DFT results

MACE-MPA-0 (machine-learned potential) gives Na4K2Cs2TeSe3 (space group Pm, No. 6) a transverse speed of sound in a polycrystal of 1.693 km/s and an elastic Debye temperature of 173.8 K.

DFT (PBEsol) gives Bi2Ba4KRbO10 (space group C2/m, No. 12) a transverse speed of sound in a polycrystal of 2.120 km/s and an elastic Debye temperature of 267.2 K.

EAM (force field) predicts that NiPt3Ag5 (space group Imm2) has a transverse speed of sound in a polycrystal of 1.824 km/s and an elastic Debye temperature of 246.1 K.

r2SCAN meta-GGA predicts that ordered MoAs0.75P0.25 (space group Pm, No. 6) has a transverse speed of sound in a polycrystal of 3.368 km/s and an elastic Debye temperature of 444.9 K.

Stillinger-Weber (force field) predicts that Cd2ZnHgSe2Te2 (space group Cm) has a transverse speed of sound in a polycrystal of 1.799 km/s and an elastic Debye temperature of 194.3 K.

r2SCAN meta-GGA predicts that ZnMgCu7Ca3 (space group R3m, No. 160) has a transverse speed of sound in a polycrystal of 2.080 km/s and an elastic Debye temperature of 271.8 K.

PET-MAD-S 1.6+D3(BJ) (machine-learned potential) predicts that Zn2Ag3CuSi2S8 (space group C2, No. 5) has a transverse speed of sound in a polycrystal of 2.088 km/s and an elastic Debye temperature of 259.9 K.

PET-MAD-S 1.6 (machine-learned potential) predicts that Ag2TlInS4 (space group I-4) has a transverse speed of sound in a polycrystal of 1.445 km/s and an elastic Debye temperature of 166.2 K.

PET-OMat-S (machine-learned potential) gives Bi3Mg2Sr4P (space group Cm, No. 8) a transverse speed of sound in a polycrystal of 1.927 km/s and an elastic Debye temperature of 195.9 K.

SevenNet-0 (machine-learned potential) gives Ag3PtNiY3 (space group P-62c, No. 190) a transverse speed of sound in a polycrystal of 1.545 km/s and an elastic Debye temperature of 186.7 K.

DFT (PBEsol) gives RbKMg2BiSb (space group Imm2) a transverse speed of sound in a polycrystal of 1.778 km/s and an elastic Debye temperature of 182.6 K.

PET-OMat-S (machine-learned potential) gives Zr3TiNi4In2Sb2 (space group C2) a transverse speed of sound in a polycrystal of 2.979 km/s and an elastic Debye temperature of 370.3 K.